Calculated properties

formula, symmetry, case, lab value, functional, remark, result
SnRu, Pm-3m, -, -, DFT (PBEsol), -, volume 16.3 Å³ per atom
TiZnO3(010) slab, Cmc21, 13.7 Å thin film, bulk TiZnO3 (R-3): band gap 3.1 eV, OFR2, -, computed band gap 2.44 eV
HfZr2Se3Te3, Cm, "sheet, 2 layers", -, mBEEF, -, work function 5.21 eV
Ti3Se2, I4/mmm, "ultrathin sheet, 2-layer-thick film", -, DFT (LDA), -, work function 4.51 eV
MoInF6, R-3, "W substituting for Mo, 1 in 4", -, vdW-DF-C09, -, computed gap between filled and empty levels 0.326 eV
chalcopyrite ZnSiAs2, -, "gallium-for-zinc substitution (Ga(Zn)), substitution level 1/8", -, DFT (PBEsol), -, substitution energy 0.76 eV
PdMnS2(11-20) slab, R-3m, 9.3 Å thin film, -, N12, -, work function 4.72 eV
Al2HgSeTe3, P1, "sulfur-for-selenium substitution (S(Se)), substitution level 1/5", -, DFT (PBEsol), -, substitution energy -0.24 eV
CuHf2Ge2(100) slab, C2/m, 8.9 Å thin film, -, DFT (r2SCAN), -, work function 4.11 eV
MoTa2Zr2C5, Cm, "phosphorus-for-carbon substitution (P(C)) (next to 6 Ta), substitution level 1/15", -, OFR2, doubtful: it includes the strain energy of another functional's geometry, substitution energy 1.25 eV
RbAlS2, Ama2, -, -, DFT (LDA), -, computed widest gap near the Fermi level 2.815 eV; computed gap between filled and empty levels 2.815 eV
Zn4Ag4Li, I4/mmm, -, -, DFT (PBEsol), -, computed band gap 0.00 eV